Measurements on KIO3 (P1) find an optical gap of 4.02 eV (single crystal, 298 K, optical absorption edge). Calculations on rhombohedral KIO3 with hybrid DFT (HSE06) yield a theoretical lowest direct bandgap of 3.63 eV.

Calculations on cubic sodium molybdenum rhenium oxide NaMoReO6 [F-43m] with DFT (PBE) yield an incompressibility of 215 GPa.

Calculations on tetragonal barium cobalt oxide Ba3CoO5 [I4/mcm] with r²SCAN+rVV10 yield an E_f of -2.47 eV/atom.

Experiment gives PbS (Fm-3m) a cohesive energy of 137 kcal/mol. Experiment gives PbS (galena, Fm-3m) a density of 7.597 g/cm³ (298 K). Calculations on orthorhombic lead sulfide PbS [Cmcm] with r²SCAN+rVV10 yield a ρ of 7.70 g/cm^3 and an atomisation energy per atom of 3.74 eV/atom.

With DFT (PBE), we obtain for orthorhombic ordered CsSr0.5Ca0.5Bi [Pccm] an atomic volume of 48.9 Å3/atom.

With DFT (r2SCAN), we obtain for tetragonal potassium cobalt oxide K3CoO4 [I-42m] a largest atom-resolved magnetic moment of 2.26 μ_B, a saturation magnetization of 0.00 T and an energy of the lowest non-ferromagnetic order relative to the ferromagnetic state of -2 meV per magnetic atom.

With r²SCAN0, we obtain for Rb2NaScF6 [Fm-3m] a theoretical E_gap of 10.76 eV.

Calculations on rhombohedral lead osmium chloride PbOsCl6 [R-3] with r²SCAN+rVV10 yield an incompressibility of 30 GPa.

Calculations on orthorhombic cesium sodium cobalt iodide CsNaCoI4 [Pnma] with r²SCAN+rVV10 yield an atomic volume of 42.4 Å3/atom.

Calculations on hexagonal Zr2SF [P6_3/mmc] with DFT (PBE) yield an E_f of -1.51 eV/atom.

With DFT (PBE), we obtain for orthorhombic USeS [Pnma] an E_f of -1.30 eV/atom.

Calculations on monoclinic AgSiAsS4 [P2_1] with DFT (r2SCAN) yield an atomic volume of 23.4 Å3/atom.